DFT results

According to r²SCAN+rVV10, monoclinic Cu2NaRbO4 (P2_1/m, no. 11) has a formation energy of -1.1 eV atom⁻¹.
At the PBE0 level, BaPb2F6 (P-62m) shows a formation energy of -2.9 eV atom⁻¹.